## ordered W1.5Mo0.5Cr(101) surface in P4/mmm, no. 123, 5.8 Å thick film
GGA-PBEsol results
density of states within about 0.2 eV of the Fermi level: 1.105 states/eV per atom
spin polarisation near the Fermi level: 8.29 %
largest spin moment on one atom: 1.817 μB

## ordered Hf0.5Ti0.5TaGe in I4mm, no. 107
r²SCAN results
lattice constant a: 3.826 Å
lattice constant c: 14.49 Å
density: 11.48 g/cm³
mean distance to the nearest neighbour: 2.701 Å
mean distance from Ti to its 5 nearest neighbours: 2.746 Å

## Sn2S3, Sb(S) (2-fold site) in a sheet, on 1 of 18 sublattice sites
r²SCAN results
remark: doubtful
work function: 4.98 eV

## BeZnGe2As4(100) surface in I-4, no. 82, 11.0 Å thick film
HISS results
theoretical smallest direct gap: 1.637 eV

## Mo2CrWMn2Al2 in P-4m2, no. 115
SevenNet-0 (machine-learned potential) results
volume: 14.0 Å³/atom

## ordered Ga0.2Al0.8P0.2Sb0.8 in Imm2, no. 44
r²SCAN results
mean electron effective mass: 0.17 m_e

## Ba7Bi3O2 in I4/mmm, no. 139, N(i) (q = 0), 24-atom simulation cell
LDA results
density of states within about 0.4 eV of the Fermi level: 0.352 states/eV per atom

## AgInSn in R3m, (11-20) surface, 5.0 Å film
optB88-vdW results
work function: 4.20 eV

## CoCuIn in Cmcm, no. 63
GGA-PBEsol results
lattice constant a: 4.031 Å
lattice constant b: 8.492 Å
lattice constant c: 4.984 Å

## fergusonite LuTaO4 in C2/c, no. 15, Pt(Ta), on 1 of 4 sublattice sites
r²SCAN+rVV10 results
remark: doubtful: it includes the strain energy of another functional's geometry
substitution energy: 10.71 eV

## cubic Ti2C, P(C), P doping level: 12.5%
GGA-PBEsol results
density of states within about 0.4 eV of the Fermi level: 0.614 states/eV per atom

## Sn2Ge7Si7 in Pm, Sb substituting for Sn (next to 3 Ge and 1 Si), 1 in 4
HSE06 results
substitution energy: 0.58 eV

## IrSbS in Pca21, (010) surface, 18.1 Å film
SCAN+rVV10 results
electron affinity: 4.65 eV

## MgCuP in F-43m, no. 216
r²SCAN results
hole mass (harmonic mean over directions): 0.277 m_e

## FeCo8Ni3 in P-31m, neutral Co-on-Ni antisite (site 2 of 2), 36-atom cell
r²SCAN results
mean outward shift of the defect site's first shell of neighbours: -0.004 Å
largest shift of a host atom: 0.006 Å

## Ti7Bi in I4/mmm
OFR2 results
density of states within about 0.4 eV of the Fermi level: 1.304 states/eV per atom

## stannite-type Cu2ZnGeTe4, Nb(Cu), on 1 of 8 sublattice sites
GGA-PBEsol results
remark: doubtful: the moment doesn't fit the electron count, so bands are partly filled on this k-mesh
net spin moment of the cell: 0.646 μB
largest spin moment on one atom: 0.439 μB

## Hf4CuP(101) surface in P4/mcc, no. 124, 4.0 Å thick film
r²SCAN+SOC results
theoretical band gap: 0.00 eV

## Nb3VO10 in Pm, no. 6
LDA results
remark: doubtful: it includes the strain energy of another functional's geometry
energy of mixing from V2O5 and Nb2O5 in the P21/m structure: 29.69 meV/atom

## CaRh2GaGe in I4mm, no. 107, Zn(Ga), on 1 of 5 sublattice sites
r²SCAN results
lattice constant a: 4.203 Å
lattice constant c: 10.17 Å
mean distance from the doped site to its 5 nearest neighbours: 2.511 Å
change in volume per atom: -0.100 %

## V2CSn MAX phase(11-20) surface, 6.2 Å thick film
r²SCAN+D3(BJ)-ATM+SOC results
work function: 4.07 eV

## Ni2AuIn2 in P4/mbm, (101) surface, 12.0 Å film
MACE-MPA-0 (machine-learned potential) results
surface energy: 0.95 J/m2

## TaRuCoAl in F-43m, no. 216, Ir(Co), on 1 of 8 sublattice sites
PET-OMat-S (machine-learned potential) results
substitution energy: -0.64 eV

## ordered Hf0.5Zr0.25Ti0.25N in P3m1, no. 156
GGA-PBEsol results
lowest optical phonon at the zone centre (negative if imaginary): 99.68 cm⁻¹

## MgTiNi in P4/nmm, no. 129, V(Mg) (q = 0), 24-atom supercell, referenced to the pure elements
r²SCAN results
formation energy: 1.64 eV

## ordered Zr0.5Ti1.5C in P-3m1, no. 164, Zr(Ti) (q = 0), 36-atom simulation cell
HSE06 results
density of states within about 0.4 eV of the Fermi level: 0.533 states/eV per atom

## SrPb2O2Cl2 in C2/m, no. 12, V(Sr) (q = 0), 28-atom simulation cell
r²SCAN+rVV10 results
largest shift of a host atom: 0.387 Å

## brownmillerite-type Ca2Al2O5, P(O) (site 3 of 3), on 1 of 20 sublattice sites
GW (G0W0 from r²SCAN) results
theoretical widest gap near the Fermi level: 2.524 eV
theoretical gap between filled and empty levels: 2.520 eV

## CaPS3 in P21/c, Sb substituting for S (site 2 of 3), 1 in 24
HSE12s results
remark: doubtful: differences from other cells or methods may come from unequal k-meshes, smearings or other settings
largest spin moment on one atom: 0.498 μB

## HfSnPtSe6, two-dimensional crystal
HSE06 results
electron affinity: 4.67 eV

## L12 Pt3Ag in Pm-3m, Ti substituting for Ag, 1 in 8
AM05 results
remark: doubtful: it includes the strain energy of another functional's geometry
substitution energy: -3.95 eV

## ZrIn6 in Fm-3m, neutral In vacancy, 28-atom cell
HSE06 results
density of states within about 0.4 eV of the Fermi level: 0.438 states/eV per atom